According to r2SCAN+rVV10, SrIn2NpCl8 (P2/m) has a plasma frequency of 1.19 eV, a rms Fermi velocity of 2.17 ×10⁵ m/s, a resistivity times mean free path of 78.3 ×10⁻¹⁶ Ω m², a lowest plasma frequency of 0.81 eV, a highest plasma frequency of 1.56 eV and a resistivity times mean free path along best axis of 49.8 ×10⁻¹⁶ Ω m².

At the r2SCAN meta-GGA level, intermetallic HfRhGa5 (P4/mmm) shows a shear modulus of 49.9 GPa, a Young's modulus of 132 GPa, a Poisson ratio of 0.32, a density of 8.97 g/cm³, a hydrostatic bulk modulus of 120 GPa and a universal anisotropy index of 0.33.

At the r2SCAN meta-GGA level, intermetallic BaAg5Sn7 (Imm2) shows a field gradient Vzz (Ba) of 0.65 ×10²¹ V/m², a field gradient's asymmetry (Ba) of 0.82, a quadrupole coupling size (Ba) of 3.72 MHz and a highest NQR line (Ba) of 2.06 MHz.

At the r2SCAN meta-GGA level, lithium strontium phosphide (LiSrP) (P-6m2) shows a field gradient Vzz (Li) of 0.42 ×10²¹ V/m², a field gradient's asymmetry (Li) of 0.00, a quadrupole coupling size (Li) of 0.403 MHz, a highest NQR line (Li) of 0.202 MHz, a field gradient Vzz (Sr) of -4.73 ×10²¹ V/m² and a field gradient's asymmetry (Sr) of 0.00.